Calculated properties

Task: estimate the r2SCAN on r2SCAN+rVV10 geometries result for reacted SiMe3F (split into C2H6FSi (on Mo) and CH3 (on Mo)) on bare (110)-oriented molybdenum surface (adsorbate coverage of 0.89 per nm²) (remark: other products may be lower).
Answer: electron work function (EWF) with adsorbate 3.92 eV

Task: estimate the harmonic transition-state theory on optB88-vdW//rev-vdW-DF2 result for the reaction Ir(cyclo[CCH2CH2CHCHCH2CH2CH])(EtCp)* → Ir(EtCp)* + cyclo[CCH2CH2CHCHCH2CH2CH]* on Ir(100) (remark: the same calculation in rev-vdW-DF2 missed its lab check on barriers; the saddle has no imaginary mode on a rigid slab; the barrier may be too low, as DFT didn't follow the whole path).
Answer: log10 of the reverse rate constant in s⁻¹ at 300 °C, per site at unit coverages 0.7

Task: estimate the DFT-r2SCAN result for the barium–fluorine complex (BaHf–FO) in monoclinic HfO2 (space group P2_1/c) (charge -3, on the O site with 3 Hf at 2.04 to 2.14 Å, atom: Ba with 8 O at 2.37 to 3.33 Å and 1 F at 2.51 Å, part of the defect).
Answer: ground-state q_Bader(Ba) 1.49 e

Task: estimate the HISS result for Si on C's site near the interface of nitrided SiO2 on the polar faces of 4H-SiC (3.1 Å into the 4H-SiC from interface 2, the C face, (000-1), of 4H-SiC against nitrided SiO2, at a site bonded to 4 Si) (remark: one site in one model; the same calculation in HSE06 missed its lab check).
Answer: Et − Ev (0/-2), 4H-SiC 3.17 eV

Task: estimate the r2SCAN ΔSCF result for the lanthanum–hydrogen complex (La_Al–H_i) in α-Al2O3 (charge +1, atom: Al with 6 O at 1.84 to 1.98 Å, 2.3 Å from the defect) (remark: such values missed their lab check, which had only other elements).
Answer: Al 2p BE shift vs. pristine crystal 0.57 eV, Al 2p initial-state CLS vs. defect-free bulk 0.57 eV and final-state relaxation contribution to the Al 2p BE shift from the perfect-lattice value 0.00 eV

Task: estimate the DLPNO-CCSD(T)/CBS//B3LYP-D4 plus ωB97M-V/SMD solvation result for the H2O2 + GeF2(OH)(SiH3) reaction yielding H2O + GeF2(OH)(OSiH3) in water (in pure water, 1 M undissociated molecules, continuum solvation only) (remark: checked against only a few measurements).
Answer: free-energy change ΔG from reactants to products at 25 °C -427.2 kJ/mol

Q: What does DFT-r2SCAN give for an O atom (bonded to 1 In and 3 Zn; 3.27 Å from the defect) at an O vacancy holding one H (charge -1; as H on metal; the missing O was bonded to 1 In and 3 Zn; nearest metals In at 1.6 Å, Zn at 2.0 Å, Zn at 2.0 Å, Zn at 2.2 Å and Zn at 3.1 Å) in a-In–Ga–Zn–O with cation ratio In:Ga:Zn = 2:1:3 (remark: not checked against measurements; a learned potential made the glass; it may ionize in a larger cell; metals trap two of the electrons, and in HSE06 such forms are almost never as stable as charge +1; without the cell's charged background, about 0.2 eV higher per unit of positive charge; with the core hole its sign may differ)?
A: The initial-state O 1s core-level shift (CLS) from the mean O binding energy in the defect-free film is 0.08 eV and the initial-state contribution to the O 1s binding energy shift, referenced to the same atom with no defect present is 0.17 eV.

Task: estimate the DFT-r2SCAN result for one additional N atom incorporated in an amorphous Al60Ti40 matrix (in one cell, at the most stable site, with nearby atoms Al 1.99, Ti 2.03, Ti 2.03, Al 2.05, Ti 2.21, Ti 2.26 Å away) (remark: a learned potential made the glass).
Answer: atoms-in-molecules (AIM) net charge on the N atom -2.21 e, N partial volume (approx.) 0.4 Å3, shift in the cell's net magnetic moment on N addition -1.58 μ_B and largest displacement of any host atom (here Ti) 0.23 angstrom

Q: What does DFT (LDA) give for zinc blende AlN with Li on 8.33% of the cation sites and Ta on 8.33% of the cation sites (stress-free, one quasi-random Al40Li4Ta4N48 cell) (remark: not checked against measurements)?
A: The ΔE relative to wurtzite is 12.9 meV per formula unit.

Task: estimate the PBE0-D3(BJ)/SMD//B3LYP-D4 result for the aqueous cleavage of the Si-O bond of SiF3-OSi(OH)3 (a cluster model of SiO2) by water (helped by acetic acid) (3 further explicit waters, etchant at 1 mol/L, associative path) (remark: this method missed its lab check).
Answer: relative Gibbs energy of the pre-reactive complex (25 °C, separated reactants as zero) 8.3 kJ/mol, Gibbs free energy of the first transition state (Si-O bond formation) relative to the separated reactants at 25 °C 16.2 kJ/mol, free energy of intermediate 1 (adduct) at 25 °C with respect to the separated reactants 1.3 kJ/mol, G(TS2) − ΣG(isolated reactants) for the Si–O bond-forming step at 25 °C 33.5 kJ/mol, ΔG of the second intermediate vs. separated reactants (adduct, 25 °C) 12.8 kJ/mol and free energy of adduct intermediate IM3 with respect to the isolated reactants at 25 °C 27.0 kJ/mol

Task: estimate the harmonic transition-state theory on rev-vdW-DF2 result for the reaction HCOOH* → HCO* + OH* on Rh(111) precovered with 1.9 (Cp) per nm² (A = 1.57 nm²) (remark: this method missed its lab check on clean surfaces' barriers).
Answer: log10 of the reverse rate constant in s⁻¹ at 300 °C, per site at unit coverages 8.3

Task: estimate the DFT-r2SCAN result for germanium diffusion by exchange with a vacancy in Nb2N (space group P-31m) (occupying the Nb lattice site, associated with a missing Nb atom).
Answer: net atomic charge of Ge from Bader analysis, lowest-energy state -0.22 e, local magnetic moment on Ge in the most stable configuration 0 μ_B, relaxation volume in the lowest-energy state -1.8 Å3, shortest Ge–N interatomic distance in the most stable configuration 2.06 angstrom and shortest Ge–Nb interatomic distance in the most stable configuration 2.55 angstrom